Within DFT (r2SCAN), a neutral Rh-on-La antisite (9-fold site) in La8RhGe5 in I-4 (28-atom cell, from the pure elements) is found to have a defect formation enthalpy ΔHf of 1.71 eV. The As_In× defect (site 4 of 4) in In6PAs5 in R3 (48-site supercell) was studied in DFT (LDA), where its M_tot per cell equals 0.000 Bohr magnetons and its max. atomic spin moment ms equals 0.000 Bohr magnetons. Within WC, the In_P× defect (site 2 of 3) in In2PAs in Pmm2 (32-site supercell) (remark: doubtful: the moment doesn't fit the electron count, so bands are partly filled on this k-mesh) is found to have a M_tot per cell of 1.536 Bohr magnetons and a max. atomic spin moment ms of 0.373 Bohr magnetons. Within DFT (PBEsol), Au3Ag4In2 in C2/m is found to have a θD from the mean sound velocity of 185.4 K.